{"formula": "Hf9Pb2C8", "sg": "R-3m", "xc": "r²SCAN+rVV10", "net moment [μB/atom]": 0.00}
{"formula": "Pr₂O₂Te", "sg": "#139", "case": "Ca_Pr defect", "xc": "r²SCAN, against HSE06's band edges", "remark": "4f levels left out", "defect's donor level, below the conduction-band bottom [eV]": 2.41}
{"formula": "AlOF", "sg": "#70", "xc": "r²SCAN", "density [g/cm³]": 3.93, "cohesive energy [eV/atom]": 5.83}
{"formula": "Cu₂O with Li impurities at 10^16 cm⁻³, grown at 800 °C under conditions corresponding to 0.25 on a scale from anion-poor (0) to anion-rich (1)", "xc": "r²SCAN", "log10 of the compensating charge per cm³": 15.54}
{"formula": "tetragonal RhTi", "case": "(111)-oriented surface", "xc": "r²SCAN+rVV10", "work function [eV]": 3.55}
{"formula": "MgCu2-type W₂Zr", "xc": "GGA-PBE", "theoretical band gap [eV]": 0.00, "observed": "band gap 0 eV (a metal, no gap)"}
{"formula": "InScF₆", "sg": "#149", "xc": "r²SCAN+rVV10", "hole mass in the heaviest direction [mₑ]": 32.5, "holes' distance to the next band at their edge [eV]": 0.14, "electrons' least distance to the next band, among the states near their edge [eV]": 1.34, "holes' least distance to the next band, among the states near their edge [eV]": 0.01}
{"formula": "antiperovskite GaMn₃C", "sg": "#221", "xc": "GGA-PBEsol", "density [g/cm³]": 7.70, "states at Fermi level [per eV per atom]": 0.64}